compound; symmetry; case; functional; valence band maximum below the vacuum level [eV]
(110) PF5 surface; I4/m, No. 87; terminated by F over F and PF, from the bulk band edges; HSE; 11.81
SrZnNi(PO4)2; P-1; (010) surface, ending in Zn over O, O, O, P and O, from the bulk band edges; r2SCAN+U; 7.21
(100) C6H8KN5O2 surface; C2/c, No. 15; terminated by H over H and H, from the bulk band edges; HSE; 6.33
Na3BS3; C2/c; (11-1) surface, ending in S over Na, from the bulk band edges; HSE; 5.50
(10-10) Ba3HfSn2O9 surface; P-3m1, No. 164; terminated by a half layer of O over BaSnO, 2 O and BaHfO, from the bulk band edges; HSE; 7.17
(10-10) FeAl2F9 surface; P-3m1, No. 164; terminated by a half layer of F over AlF, 2 F and FeF, from the bulk band edges; r2SCAN+U; 11.40
(100) BaAl4S7 surface; Pmn21, No. 31; terminated by BaS over AlS2, from the bulk band edges; r²SCAN; 5.62
(101) ordered BaZr0.75Ti0.25O3 surface; P4/mmm, No. 123; terminated by a half layer of BaO over TiO2, from the bulk band edges; HSE; 6.19
(112) Si2BAs surface; I-42d, No. 122; terminated by BAs over Si, from the bulk band edges; HSE; 5.29
(11-1) CuGaTeSe surface; Cc, No. 9; terminated by Te over Ga, from the bulk band edges; r2SCAN+rVV10; 4.82
(01-12) Cs2NaAl3F12 surface; R-3m, No. 166; terminated by a half layer of F over F, from the bulk band edges; HSE; 10.31
(110) vacancy-ordered double perovskite Rb2PdCl6 surface; -; terminated by 2 Cl over Rb2PdCl2, from the bulk band edges; r2SCAN+rVV10; 7.53
(110) CaCu3O4 surface; Pm-3n, No. 223; terminated by a half layer of CuO2 over Cu, from the bulk band edges; HSE; 6.49
ScAl7N8; Cm; (021) surface, ending in Al4N3 over N, from the bulk band edges; HSE; 6.87
(0001) BiB2O4F surface; P32, No. 145; terminated by O over 2 O, from the bulk band edges; r²SCAN; 6.65
(101) CrN surface; Immm, No. 71; terminated by N over Cr, from the bulk band edges; r²SCAN; 5.83